{"compound": "Me-amd adsorbed on Ru(10-15) precovered with 17.7 Si per nm²", "system": "1.69 nm² cell, Me-amd: N,N'-dimethylacetamidinate", "method": "rev-vdW-DF2", "remark": "the surface itself rearranges; the layer rearranges into a lower form than its reference; the layer is metastable", "shortest N-Si distance (adsorbate N, surface Si) [Å]": 1.80, "largest C-N bond length inside the adsorbate [Å]": 1.48, "C-C bond length of the adsorbed species [Å]": 1.50}
{"compound": "NH2 adsorbed on Si-terminated tetragonal WSi2(112) precovered with 14.5 Si per nm²", "system": "1.24 nm² cell", "method": "rev-vdW-DF2", "remark": "the search may have missed a lower arrangement of the layer", "shortest N-Si distance (adsorbate N, surface Si) [Å]": 1.73, "N-H bond length of the adsorbed species [Å]": 1.02}